{"compound": "the reaction C2H2* → CHC* + H* on Mo(110) precovered with 10.7 O per nm²", "system": "1.12 nm² cell", "method": "optB88-vdW//rev-vdW-DF2", "remark": "the same calculation in rev-vdW-DF2 missed its lab check on clean surfaces' barriers; the layer rearranges into a lower form than its reference; the layer has a lower arrangement that the search missed; the layer rearranges into a higher form than its reference, and a lower one may exist", "ETS − E(separately adsorbed products) [eV]": 0.96}
{"compound": "amorphous SiO2 with 4.1 OH per 100 Å² of surface", "system": "reaction Ru(tmm)(CO)3 → Ru(tmm)(CO)2* + CO (Ru(tmm)(CO)3 = tricarbonyl(trimethylenemethane)ruthenium) at a full inhibitor layer of 2,2,6,6-tetramethyl-3,5-heptanedione (enol) (bound by Hthd + OH* → C11H19O2* + H2O; 1.4 per nm²), less one molecule per cell,, cell footprint 1.45 nm², gas pressure set to 10 Pa", "method": "transition-state theory on ωB97M-V//r2SCAN+rVV10", "remark": "not checked against measurements; from a constrained structure, not a true saddle; one patch of a glass that a learned potential made; the constraint may raise the top; the slab has a lower form; with estimated vibrations", "log10[k(250 °C)/s⁻¹] for the adsorbed precursor state reacting": -9.2}